Computed values

crystal	case	functional	remark	thermodynamically stable charge state with the Fermi level at the Si valence band maximum [e]	equilibrium charge state at E_F = E_C in Si [e]
Au occupying a lattice site of Si with additional H near the interface between a film of SiO2 and its Si(001) substrate	3.6 Å from interface 1 on the Si side	TASK	one site in one model; shallow levels aren't counted	0.00	-1